formula  symmetry  case  method  remark  net spin magnetic moment per cell [μ_B]  highest spin moment of any atom [μ_B]
GaAlSe3  -  neutral vacant Ga site (Va_Ga) in a sheet, 30-atom cell  GAM  -  1  0.234
Na2MnTeO6  R3  Cr substituting for Mn, 1 in 4  r²SCAN  -  11  2.641
Tl2PdHg2Cl8  C2/m, No. 12  Cd-on-Tl substitution (Cd_Tl), 1 in 4  r²SCAN  doubtful  0.996  0.500
Cs3CoCl5  I4/mcm, No. 140  Se-on-Cl substitution (Se_Cl) (next to 1 Co), 1 in 20  r²SCAN  -  13  2.638
YScTi2O7  C2, No. 5  N-on-O substitution (N_O) (site 3 of 4), 14.3% N  LDA  -  1  0.270
KBaVF6  P3m1, No. 156  neutral Li in an interstitial position (Li_i), 27-atom cell  r2SCAN+D3(BJ)  -  7  1.978
Sr2Cu2HfSe5  C2/m  Co substituting for Cu, 25% Co  GGA-PBEsol  -  2  1.611
Al6PAs5  C2  neutral As vacancy (site 3 of 3), 48-atom cell  revTPSS  -  1  0.052